{"formula": "Si₂H₆* → 2 SiH₃* on O-precovered Ru(101̄5) (8.9 O/nm²)", "case": "surface cell area 1.35 nm²", "xc": "optB88-vdW//rev-vdW-DF2", "remark": "the same calculation in rev-vdW-DF2 missed its lab check on clean surfaces' barriers; the layer rearranges into a higher form than its reference, and a lower one may exist; the search may have missed a lower arrangement of the layer", "E_TS − E(separately adsorbed products) [eV]": 2.85, "transition-state energy relative to the gas-phase reactant [eV]": -0.54}